Simulation summary

When an O atom (bonded to 2 In and 1 Zn; 3.59 Å from the defect) at an O vacancy holding one H (charge -1; as H on metal; the missing O was bonded to 2 In and 2 Zn; nearest metals In at 1.7 Å, Zn at 1.8 Å, In at 2.1 Å, Zn at 2.3 Å and Ga at 3.4 Å) in InGaZnO4 in a low-density amorphous state at 5.24 g/cm³ is calculated with r2SCAN meta-GGA (remark: such values missed their lab check; a learned potential made the glass; it may ionize in a larger cell; metals trap two of the electrons, and in HSE06 such forms are almost never as stable as charge +1), the C_Q (e²qQ/h) of ¹⁷O is 4.80 MHz and the ηQ is 0.49.